First-principles data

Pt overlayer on Rh(111) at a temperature of 100 °C by VASP (RPBE) → d-band center -2.38 eV, lowest swap energy with the first subsurface layer 0.28 eV, ν(M–CO) of atop CO 481 1/cm, adsorbate desorption temperature 291 K, fractional coverage of CO 0.25 ML
+2% strained Ir(111) with a surface layer of Rh by RPBE → d-band center -1.70 eV, lowest swap energy with the first subsurface layer 0.14 eV, upward shift of OH from the scaling line -0.01 eV